Simulation summary

| crystal | space group | method | result | experimental value |
|---|---|---|---|---|
| CuAu-I ordered InGaAs2 | - | r2SCAN+rVV10 | mass density 5.50 g cm⁻³; formation energy ΔE_cp relative to the most competing phases 23 meV atom⁻¹; crystal binding energy relative to isolated atoms 3.33 eV per atom | - |
| tetragonal ZrOS | P4/nmm | r2SCAN+rVV10 | mass density 5.64 g cm⁻³; formation energy ΔE_cp relative to the most competing phases 8 meV atom⁻¹; crystal binding energy relative to isolated atoms 6.81 eV per atom | ZrOS (cubic, P213): density = 4.87 g/cm³ |
| LaCu3 | Cmcm, #63 | r2SCAN meta-GGA | mass density 7.78 g cm⁻³; crystal binding energy relative to isolated atoms 4.04 eV per atom; density of states at the Fermi level 0.473 per eV per atom | - |
| Ti3Ni7 | C2/m | OFR2 | mass density 7.88 g cm⁻³; density of states at the Fermi level 0.57 per eV per atom | - |